Simulation summary

## Cl on O's site in a stack of monoclinic ZrO2(010) between TiN(001) electrodes with 5.5 more O per nm², 2.1 Å from the electrode's outer plane at interface 1, at a site bonded to 1 Ti + 2 Zr, 9.2×10¹³ per cm²
DFT-PBEsol results
remark: one site in one model; only its sign was checked against measurements
ΔΦ_B,n (> 0 when the effective work function increases): -0.06 eV

## Hf(NEtMe)4 adsorbed on Si0.5Ge0.5(100)-(2×1), with one H on each dimer atom, coverage 0.41 per nm², intact
ωB97M-V//r2SCAN+rVV10 results
remark: not checked against measurements; one random arrangement of the alloy
E_ads (negative for stable adsorption): -0.93 eV

## chlorinated monoclinic HfO2(-111), with 9.2 Cl per nm², reaction Hf* + 4 Cl* + 3 HNMe2(g) → Hf vacancy + HfCl(NMe2)3(g) + 3 HCl(g) at a top Hf atom (originally bonded to 4 O and 3 Cl), 1.31 nm² cell
ωB97M-V//r2SCAN+rVV10 results
remark: r2SCAN+rVV10 missed its lab check on which materials etch; includes the strain of a crowded layer; may include a rearrangement of the surface
overall ΔE per removed atom: 4.41 eV

## CH3CH(CH3)NCHCHNC(CH2)CH3 on δ-Ni2Si(100), Ni-terminated, in the b < a < c axis setting
optB88-vdW//rev-vdW-DF2 results
remark: the same calculation in rev-vdW-DF2 missed its lab check on binding energies
harmonic-oscillator adsorption free energy at 10 Pa, 200 °C: -1.30 eV
harmonic-oscillator adsorption free energy at 10 Pa, 300 °C: -0.95 eV
harmonic-oscillator adsorption free energy at 10 Pa, 400 °C: -0.60 eV